Computed values

SrCdF4 (R-3m), at 4 GPa by PBE → theoretical smallest direct gap 4.791 eV